First-principles data

According to PBEsol, ZnAg2I4 [I-4] has a hole mass (harmonic mean over directions) of 0.486 m_e, a shear modulus (Hill average) of 7.80 GPa, a Young's modulus (Hill average) of 20.41 GPa, an elastic constant C11 of 25.83 GPa and an elastic constant C12 of 17.54 GPa. At the LDA level, Al4InCuO8 [F-43m] (remark: doubtful: it includes the strain energy of another functional's geometry) shows a formation energy of -2.7 eV per atom. According to PET-OMAD-S (machine-learned potential), Y2IrSi [Amm2] has a formation energy of -0.9 eV per atom. According to r2SCAN, Pt4Au [R-3m] (remark: without LO-TO splitting) has a highest zone-center phonon of 178 cm⁻¹.